DFT results

CuHg2AlSe4 in #82 by SevenNet-l3i5 (machine-learned potential) (remark: without LO-TO splitting) -> highest optical phonon frequency at Γ 325 1/cm
InSiS3 in #162, +1% (0001) biaxial strain by vdW-DF3-opt2 -> min. optical phonon freq. at Γ (imag. as negative) 46.67 1/cm
2H-tantalum disulfide, +1.5% axial strain in the [11-20] direction by r²SCAN+D3(BJ)-ATM -> density of electronic states g(E) within roughly 0.2 eV on either side of the Fermi level 0.772 states/eV per atom, E(ε) − E(0) 2.429 meV/atom, σ (uniaxial, tension positive) 2.641 GPa
PtV2Si2 in #127, lattice fixed to that of PtNi2Si2 by r²SCAN+rVV10 -> computed band gap 0.0 eV